Simulation summary

| Crystal | Case | Method | Remark | Result |
|---|---|---|---|---|
| rutile TiO2 with 3 B substituting for Ti and 1 B interstitial per 16 formula units | most stable of the configurations tested, unstressed P1 structure, axes as in ideal rutile with a ≤ b | PBEsol on r²SCAN+rVV10 geometries | not checked against measurements; the rutile cell can't hold a distortion that may lower it | mean Born effective charge Z*aa of Ti 5.69 e; average Born dynamical charge of Ti along b 5.84 e; average dynamical effective charge of titanium in the c direction 6.34 e; mean Born effective charge Z*aa of B 2.36 e; average Born dynamical charge of B along b 2.64 e; average dynamical effective charge of boron in the c direction 3.80 e |
| a (101) superlattice of rutile TiO2 and ZrO2 | 3 and 1 cation planes in turn, stress-free, space group P21/c, the ideal rutile cell's axes | PBEsol on r²SCAN+rVV10 geometries | not checked against measurements; the rutile cell can't hold a distortion that may lower it | mean Born effective charge Z*aa of Ti 5.98 e; average Born dynamical charge of Ti along b 6.25 e; average dynamical effective charge of titanium in the c direction 6.97 e; mean Born effective charge Z*aa of Zr 5.65 e; average Born dynamical charge of Zr along b 5.62 e; average dynamical effective charge of zirconium in the c direction 7.74 e |
| perovskite BaTiO3 with 1 La for Ba and 1 Sc for Ti in 8 formula units | one quasi-random cell, stress-free, space group R3m, pseudocubic axes a ≤ b ≤ c | PBEsol on r²SCAN+rVV10 geometries | not checked against measurements | mean Born effective charge Z*aa of Ti 6.11 e; average Born dynamical charge of Ti along b 6.11 e; average dynamical effective charge of titanium in the c direction 6.11 e; mean Born effective charge Z*aa of Sc 5.00 e; average Born dynamical charge of Sc along b 5.00 e; average dynamical effective charge of scandium in the c direction 5.00 e |